Simulation summary

amorphous mixed oxide of indium, gallium and zinc in the atomic proportions 1:1:4, nearest metal to an H on metal at interstitial H (charge -1) by r²SCAN ΔSCF (remark: not checked against measurements; a learned potential made the glass; without the cell's charged background, about 0.2 eV higher per unit of positive charge; some sites include a lasting rearrangement of the glass; most sites probably have a lower form) → core-level Zn 2p binding-energy shift (relative to its element's mean in the defect-free film, mean over the 14 sites where it's bonded to 3 O and 1 H) 0.15 eV, core-level Zn 2p binding-energy shift (relative to its element's mean in the defect-free film, mean over the 3 sites where it's bonded to 4 O and 1 H) 0.02 eV
amorphous mixed oxide of indium, gallium and zinc in the atomic proportions 2:3:1, O atom (bonded to 3 In; to 4 In without the defect; 3.41 Å from the defect) at an O vacancy (charge 0; the missing O was bonded to 1 In and 2 Ga; nearest metals Ga at 1.6 Å, In at 1.7 Å, Ga at 2.8 Å, Ga at 3.2 Å and Ga at 3.6 Å) by r2SCAN (remark: not checked against measurements; a learned potential made the glass; includes a lasting rearrangement of the glass; with the core hole its sign may differ) → initial-state O 1s binding-energy shift (relative to its element's mean in the defect-free film) -0.37 eV, initial-state O 1s binding-energy shift (relative to the same atom without the defect) -0.43 eV
cubic diamond (C), Al–vacancy complex (Al_C–V_C), charge -1, spin 1, about D3d symmetry, nucleus: Al with 6 C at 2.02 Å, part of the defect, 2.02 Å from the atom with the most spin by r²SCAN on HSE06 geometries → quadrupole coupling eQVzz/h of ²⁷Al -0.45 MHz, net spin on the atom (in its Voronoi cell) 0.043 electrons
Si-I, Ga–Mn complex (Ga_Si–Mn_i), charge +1, spin 5/2, about C3v symmetry, nucleus: Mn with 1 Ga at 2.47 Å and 9 Si at 2.52 to 2.82 Å, part of the defect and with the most spin by r²SCAN on HSE06 geometries (remark: not checked against measurements) → quadrupole coupling eQVzz/h of ⁵⁵Mn -12.9 MHz
rhombohedral LaAlO3, Ca–Mg complex (Ca_La–Mg_Al), most stable configuration of each charge state by r2SCAN (remark: rough, as the host's stress is far from linear; not checked against measurements) → relaxation volume (charge 0) 7.5 Å³, slope of the formation energy with tensile biaxial strain in the (001) plane (charge 0) -97 meV/%, slope of the formation energy with tensile strain under uniaxial stress along [100] (charge 0, minimum over orientations) -101 meV/%, slope of the formation energy with tensile strain under uniaxial stress along [100] (charge 0, maximum over orientations) 50 meV/%
individual Hf atom on the (10-10) surface of Ru by RPBE (remark: the same calculation in r2SCAN+rVV10 missed its lab check on metal adatoms; the program warned about an electronic state; the slab's magnetism may be an artefact) → adsorption energy from the free atom (negative if bound) -6.812 eV
the reaction SiH2I2* → SiH2I* + I* on Si-terminated MnP-type RhSi(011) (axes b < a < c) precovered with 8.8 Cl per nm², 1.58 nm² cell by rev-vdW-DF2 (remark: a lower path may have been missed) → Si-I distance in the transition state (breaking bond) 2.95 Å, magnitude of the transition state's imaginary frequency (rigid slab) 21 cm-1, net Bader charge on the adsorbate in the transition state 0.04 e, zero-point correction to the forward barrier 0.01 eV
amorphous mixed oxide of indium, gallium and zinc in the atomic proportions 5:1:3, O atom (neighbours Ga at 1.83 Å (which has 4 O), In at 2.07 Å (6 O), In at 2.17 Å (4 O), In at 2.37 Å (6 O); 3.84 Å from the defect) at an O vacancy holding one H (charge -1; as H on metal; the missing O was bonded to 2 In and 2 Zn; nearest metals Zn at 1.7 Å, Zn at 2.0 Å, In at 2.3 Å, In at 2.4 Å and Ga at 3.5 Å) by LAK on r²SCAN geometries (remark: such values missed their lab check; a learned potential made the glass; it may ionize in a larger cell; metals trap two of the electrons, and in HSE06 such forms are almost never as stable as charge +1; the sign means little, as η is near 1) → quadrupole coupling C_Q of ¹⁷O 2.95 MHz, field-gradient asymmetry η 0.94
Ga2O3 in the amorphous state, hydroxyl's O at interstitial H (charge +1) by LAK with a full core hole on r²SCAN geometries (remark: such values missed their lab check; a learned potential made the glass; some sites include a lasting rearrangement of the glass) → shift of the centroid of the O K-edge absorption (relative to the same atom without the defect, mean over 31 sites) 0.88 eV, shift of the centroid of the O K-edge absorption (relative to the same atom without the defect, lowest of 31 sites) 0.26 eV, shift of the centroid of the O K-edge absorption (relative to the same atom without the defect, highest of 31 sites) 1.32 eV, scatter (1σ) of the shift of the centroid of the O K-edge absorption (over 31 sites) 0.29 eV, shift of the centroid of the O K-edge absorption (relative to the same atom without the defect, mean over the 26 sites where it's bonded to 2 Ga) 0.93 eV, shift of the centroid of the O K-edge absorption (relative to the same atom without the defect, mean over the 5 sites where it's bonded to 3 Ga) 0.65 eV
excess oxygen atom in a-Zr41Si11N48, averaged over supercells, no ZPE correction by PBEsol on rescaled r²SCAN geometries (remark: not checked against measurements; a most stable site has a host atom moved to another place, and a lower one may have been missed; the glass itself settled at a site, which makes this unsure; leaves out a cell with no converged saddle; for H in metallic glasses such barriers are mostly above the measured ones; a learned potential made the glass) → activation energy of diffusion 2.48 eV
amorphous mixed oxide of indium, gallium and zinc in the atomic proportions 4:1:1, Zn atom (bonded to 4 O; 3.43 Å from the defect) at an O vacancy holding one H (charge +1; as H on metal; the missing O was bonded to 3 In; nearest metals In at 2.1 Å, In at 2.3 Å, In at 2.5 Å, In at 3.1 Å and In at 3.2 Å) by r2SCAN (remark: such values missed their lab check; a learned potential made the glass) → quadrupole coupling C_Q of ⁶⁷Zn -26.3 MHz, field-gradient asymmetry η 0.16
WSi2 (tungsten silicide) in I4/mmm, V_W-V_Si divacancy by r2SCAN (remark: not checked against measurements; a lower path may exist; uses lower magnetic states in which it wasn't relaxed; an unusually large prefactor, for which the harmonic approximation is untested) → Vineyard attempt frequency (along c) 1700 THz
(10-10) surface of α-quartz SiO2 bearing 7.6 vicinal silanols per nm², band of the symmetric C-H stretch of CH3 bonded to Si (3 modes per cell) at the reacting site after the step O-H* + SiMe3(NMe2) → O-SiMe3* + HNMe2, cell area 1.3 nm² by PBEsol (remark: not checked against measurements; the product may have lower forms) → infrared intensity (per cell, field normal to the surface) 6.5 km/mol
Mo in Im-3m, cleavage through a sheet of Mn on Mo sites in the (100) plane, 2.52 Mn per nm² or 1 per 4 primitive cells of the plane, neutral cell, cut between atomic planes 1.58 Å apart by r2SCAN (remark: this method missed its lab check; r2SCAN probably overstates the clean faces' magnetism) → change in the relaxed work of separation per Mn atom (its segregation energy from the crystal to the new surface, negative if it embrittles) -1.29 eV, relative change in the relaxed work of separation (from the pure crystal's) -7.7 %
bare anatase TiO2(101), C atom (bonded to 3 H and Si; one of 3 alike) of intact adsorbed SiMe3(OMe), coverage 0.86 per nm² by r²SCAN+rVV10 → bond length C-H 1.09 Å, bond length C-Si 1.87 Å, height above the adsorbate-free surface's top heavy atom 3.9 Å
CO on Si-precovered (15.3 nm⁻²) Ni-terminated δ-Ni2Si(100), b<a<c, surface cell area 1.05 nm² by rev-vdW-DF2 (remark: the surface itself rearranges) → shortest bond from adsorbate C to surface Si 1.84 Å, shortest bond from adsorbate O to surface Si 1.75 Å, C-O bond length within the adsorbate 1.34 Å
Al(acac) adsorbed on Pt(111), acac: acetylacetonate by RPBE//rev-vdW-DF2 (remark: the same calculation in rev-vdW-DF2 missed its lab check) → formation energy (against Al(s), CH4(g), H2O(g) and H2(g)) 2.99 eV
added Ge atom in a-Si2N2O, most stable site in each amorphous cell, cell-averaged by PBEsol on r²SCAN geometries (remark: not checked against measurements; a learned potential made the glass; the guest binds to a flaw of the glass in some cells) → transition level above valence band (+2/0) 0.87 eV
isolated Al adatom on Al(111) with 0.25 ML of Zr substituted into the surface layer by transition-state theory on PBEsol with r²SCAN+rVV10's prefactor (remark: not checked against measurements; the added element's arrangement is assumed; only a scale, as the barrier is under 3 kT) → rate per path of hopping in the easiest direction (400 °C) 3.7e+11 s⁻¹
corundum (Al2O3), Al-site Sn, spin magnetic moments of 0 and 1 μB in charge states +1 and 0, respectively by HISS (remark: one charge is never the lowest (negative U); such barriers missed their lab check, and real ones can be far lower) → Marcus capture barrier (electron capture at charge +1) 0.05 eV
interstitial O near the interface of amorphous Al2O3 on amorphous InGaZnO4, 4.4 Å into the amorphous InGaZnO4 from interface 1, bonded to 2 O at charge +2, bonded to 2 Ga + 1 Zn at charge -2, Fermi level at the VBM of amorphous InGaZnO4, against O2 molecules by HSE06 (remark: one site in one model; includes a wider rearrangement of the stack; its depth differs with its charge; not checked against measurements) → formation energy (charge +2) -1.16 eV
O-site N near the a-Al2O3/a-InGaZn4O7 interface, z = 6.4 Å into a-InGaZn4O7 (z = 0 at interface 1), bonding neighbors: 1 Ga, 1 In, 2 Zn by HISS (remark: one site in one model; shallow levels aren't counted; a nearby site is lower; a lower state of another sort isn't counted; includes a wider rearrangement of the stack; a more oxidized form may be more stable) → stable charge with the Fermi level at the VBM of amorphous InGaZn4O7 5 e, stable charge with the Fermi level at the CBM of amorphous InGaZn4O7 -1 e
near-surface outward diffusion of atomic F in the Si-terminated ZrSi2(021) slab, axes c < a < b, the most weakly bound atom of an adsorbed layer of 9.8 F atoms/nm² (6 per cell), with the others left on the surface, from its most stable site up to 2.58 Å deep to that on the surface by r²SCAN+rVV10 on rescaled rev-vdW-DF2 geometries (remark: not checked against measurements; metastable, as a structure with a displaced host atom lies lower; a whole plane shifted sideways, so it may depend on the slab's size; a lower minimum on the inner side makes the barrier from there higher; the saddle leads to a state with another adatom moved) → overall barrier (without zero-point energy) 1.47 eV
the reaction Al(CH3)2ClI* → Al(CH3)2Cl* + I* on Al/Cu-terminated θ-CuAl2(101) by rev-vdW-DF2 (remark: this method missed its lab check) → activation barrier from the adsorbed reactant 0.32 eV
Ta in Im-3m, phosphorus on the tantalum sublattice at the γ_us configuration for (110) slip by 1/2[1-11] by PBEsol on r²SCAN geometries (remark: not checked against measurements) → segregation energy (on the site nearest the fault plane, negative if bound) -0.653 eV
Ru2Al3 in I4/mmm, Fe migration by the vacancy mechanism, on Al's site, paired with a vacancy of Al by PBEsol on r²SCAN geometries (remark: not checked against measurements; an upper bound; activation energies built on it missed their lab check) → migration barrier (within the (001) plane) 0.85 eV, upper bound on the migration barrier (in all three dimensions) 3.03 eV, top of the highest hop in which the guest moves (above the lowest guest-vacancy pair) 0.67 eV
H_i in low-density a-InGaZnO4 (ρ = 4.75 g/cm³), averaged over samples by HSE06 + transition-state theory with r²SCAN prefactors (remark: a learned potential made the glass; the activation energy is too high, to judge by measurements) → log10 of the defect's diffusivity in cm²/s (charge +1, at 100 °C) -20.5, log10 of the defect's diffusivity in cm²/s (charge +1, at 200 °C) -16.6, log10 of the defect's diffusivity in cm²/s (charge +1, at 300 °C) -14.0, log10 of the defect's diffusivity in cm²/s (charge +1, at 400 °C) -12.1
decomposition of adsorbed HCHO to adsorbed HCO and adsorbed H on the nitrogen-terminated (10-11) face of ε-TaN by optB88-vdW//rev-vdW-DF2 (remark: not checked against measurements) → reaction energy (each species adsorbed separately) -0.71 eV
amorphous In-Zn oxide (In:Zn = 1:3), Zn atom (bonded to 4 O; 3.12 Å from the defect) at an O vacancy (charge +2; the missing O was bonded to 1 In and 3 Zn; nearest metals Zn at 2.3 Å, Zn at 2.3 Å, Zn at 2.5 Å, In at 2.5 Å and Zn at 3.1 Å) by r2SCAN (remark: not checked against measurements; a learned potential made the glass; includes a lasting rearrangement of the glass; without the cell's charged background, about 0.2 eV higher per unit of positive charge; with the core hole its sign may differ) → initial-state Zn 1s binding-energy shift (relative to its element's mean in the defect-free film) -0.05 eV, initial-state Zn 1s binding-energy shift (relative to the same atom without the defect) -0.07 eV
RuAl in Pm-3m, Ti-C pair (Ti on Al's site and interstitial C), CsCl type structure, 108-site supercell, 4.52 Å apart, sharing 1 host neighbour, C beside 2 Al and 4 Ru by r2SCAN → change in the relaxation volume on pairing 0.1 Å³, largest displacement of a host atom 0.44 Å, Bader charge of Ti 1.46 e, shortest Ti-Ru distance 2.58 Å, displacement of Ti off the lattice site 0.02 Å, Bader charge of C -1.53 e
RuSi in Pm-3m, Os on Ru's site by RPBE on r²SCAN geometries (remark: not checked against measurements) → solution energy (against bulk Os and bulk Ru) 0.60 eV
HfZrO4 (hafnium zirconium oxide) in Pc, Al–W complex (Al_Zr–W_Hf), polar orthorhombic phase, Hf and Zr in alternate (001) planes, charge -2, spin 3/2, about C1 symmetry, nucleus: Zr with 7 O at 2.02 to 2.41 Å, 3.06 Å from the atom with the most spin by DD-PBE0 on HSE06 geometries (remark: not checked against measurements) → quadrupole coupling eQVzz/h of ⁹¹Zr 28.4 MHz